Calculated properties

Formula, Symmetry, Case, Functional, Remark, Result
cubic SiTe2, Pa-3, "uniaxially strained by +1.6% along [111], zero transverse strain", PET-OMAD-S (machine-learned potential), -, "E(ε) − E(0) 1.027 meV atom⁻¹; σ (uniaxial, tension positive) 0.754 GPa"
orthorhombic Cl, Fmmm, -, HSE06+D3, -, calculated minimum direct energy gap 3.472 eV
tetragonal CuIr6Fe, P4/mmm, -, PET-OMat-S (machine-learned potential), without LO-TO splitting, highest phonon wavenumber at q = 0 (without LO–TO splitting) 233 cm-1
tetragonal CuAgCs2Br6, I4/mmm, +1% (001) biaxial strain, vdW-DF-cx, -, E(ε) − E(0) 1.244 meV atom⁻¹; average in-plane stress (tensile positive) 0.643 GPa
monoclinic ZnAg2SiSe2Te2, C2, uniaxial strain ε = -2% along [100], DFT-PBEsol, -, volume per atom 26.0 A^3/atom
tetragonal W3NP, I4/mcm, -, DFT-PBEsol, -, volume per atom 13.0 A^3/atom
trigonal PtRuBaO6, P312, -, DFT-HSE06, -, calculated electronic band gap 0.00 eV
triclinic C14H12F12I2N2, P-1, at 4 gigapascals, r2SCAN+D3(BJ), -, calculated minimum direct energy gap 4.104 eV
Hf2CS MAX phase, P63/mmc, -, DFT (LDA), -, N(E) within ~0.2 eV of EF 0.172 states/eV per atom
tetragonal AgNiSc2, P4/mmm, -, DFT-r2SCAN, doubtful: it includes the strain energy of another functional's geometry, formation energy per atom -0.39 eV/atom
L12 ZrPt3, Pm-3m, -, DFT-r2SCAN, -, N(E) within ~0.2 eV of EF 0.156 states/eV per atom
trigonal AlGa7Te8, P3m1, keeping the Ga7AlSe8 lattice, HSE06+D3(BJ), -, calculated electronic band gap 0.25 eV
tetragonal TiRuLa2O6, P4/mmm, -, MACE-MPA-0 (machine-learned potential), -, lowest Γ-point phonon frequency excluding acoustic modes (imaginary reported as negative) -126.2 cm-1
L12 Mn3Ge, Pm-3m, -0.8% (111) biaxial strain, DFT-PBEsol, -, volume per atom 11.5 A^3/atom
orthorhombic Sn2CdPbSe4, Cmme, -, TM, doubtful: it includes the strain energy of another functional's geometry, energy relative to the I4/mmm ordering 8.423 meV atom⁻¹
triclinic NiAlMo8Ta2, P-1, -, DFT-PBEsol, without LO-TO splitting, highest phonon wavenumber at q = 0 (without LO–TO splitting) 335 cm-1